normal As-As bond with 2 extra H atoms near the Al$_{2}$O$_{3}$/In$_{0.5}$Ga$_{0.5}$As(001) interface with As termination, interface 2: In$_{0.5}$Ga$_{0.5}$As(001)/Al$_{2}$O$_{3}$, lower In$_{0.5}$Ga$_{0.5}$As face, As termination, 1.2 Å into In$_{0.5}$Ga$_{0.5}$As
functional: HISS
remark: one site in one model; one charge is only metastable; the same calculation in HSE06 missed its lab check
transition level above valence band of In0.5Ga0.5As (+1/0): -0.39 eV